Within r2SCAN+rVV10, PtAuTe$_4$ [P$\bar{3}$m1] (spin-unpolarized) is found to have a volumetric mass density of 9.85 g cm⁻³, an E$_{coh}$ of 3.56 eV atom⁻¹ and a D(E$_F$) of 0.518 per eV per atom. HfSnO$_4$ [P2/m] (temperature: 300) was studied in Boltzmann equation in PET-MAD, on a structure that the potential relaxed and DFT didn't, where its mean phonon thermal conductivity κ$_{ph}$ at 300 K from the Peierls-Boltzmann equation with a learned interatomic potential equals 19.70 W/(m·K), its BTE-calculated κ$_{latt}$ in the direction of easiest heat flow at 300 K (ML interatomic potential) equals 25.03 W/(m·K), its LTC in the most thermally resistive direction at 300 K from the phonon Boltzmann equation with MLIP force constants equals 15.25 W/(m·K), its max-to-min anisotropy ratio of the phonon thermal conductivity at 300 K from BTE calculations with a machine-learned force field equals 1.64, its MLIP-BTE average κ$_{lat}$ at 300 K with no isotope scattering equals 20.07 W/(m·K) and its average phonon linewidth-to-frequency ratio at 300 K from the Boltzmann transport equation with a machine-learned interatomic potential equals 1.09 %. NiInCr$_4$S$_8$ [F$\bar{4}$3m] was studied in DFT (r2SCAN), where its cutoff MFP giving half of the total lattice thermal conductivity at 300 K by the BTE with the r2SCAN meta-GGA equals 106.8 nm and its Γ$_{4ph}$/Γ$_{total}$ of heat-carrying phonons at 300 K (r2SCAN, BTE) equals 7.0 %. CsInSb$_4$ [Pnma] was studied in r2SCAN+rVV10, where its shear modulus equals 14 GPa and its Young modulus equals 35 GPa. Within r2SCANh, KNb$_3$O$_6$(SeO$_3$)$_2$ [R32] is found to have an electronic dielectric constant of 3.68, a frequency of the lowest Γ-point optical mode of 80 cm^-1 and a highest optical phonon frequency for q → 0 including the nonanalytic term of 941 cm^-1. Within HSE06+D3, Ga$_2$GeTe [I$\bar{4}$2d] is found to have an enthalpy of formation of -0.21 eV atom⁻¹. Mg$_2$CdCl$_6$ [P$\bar{3}$1m] was studied in HSE06+D3, where its calculated smallest direct band-gap energy E$_g$,dir equals 5.85 eV, its volumetric mass density equals 3.07 g cm⁻³ and its signed distance to the hull of all other phases (positive above) equals 7 meV per atom. Within r2SCAN+D4, Zr$_3$Te$_2$ [I4/mmm] is found to have a mean atomic volume of 26.0 A^3/atom. Within r2SCAN+DMFT at 600 K with a fixed double counting, paramagnetic, with an assumed rate for phonons, Mn$_3$Sb [I4/mmm] is found to have a ρ$_{DMFT}$(600 K) of 222 uOhm cm and a paramagnetic DMFT Seebeck coefficient at 600 K of -1 uV/K. Within DFT (r2SCAN), Zn3BeAl8O16 [P63mc] is found to have a volumetric mass density of 4.39 g cm⁻³, a signed distance to the hull of all other phases (positive above) of 14 meV per atom and an E$_{coh}$ of 5.90 eV atom⁻¹. the MgBeS$_2$(010) surface [Pna2$_1$] was studied in DFT (r2SCAN), where its specific surface energy equals 0.56 J/m^2. Sc$_4$TiTaMo$_4$C$_{10}$ [P2/m] was studied in DFT (r2SCAN), where its incompressibility equals 262 GPa.